Simulation summary

1. MoSi$_2$ in Pnma, No. 62, Al atom occupying a Si lattice site (Al$_{\mathrm{Si}}$) (10-fold site), 1 in 16: DFT-PBEsol near-Fermi-level density of states (DOS, window half-width ≈ 0.4 eV) 0.164 states/eV per atom
2. Ba$_2$Y$_2$O$_5$ in C2/m, No. 12, (010) face, 4.3 Å film: HSE12 computed E$_{gap}$ 3.84 eV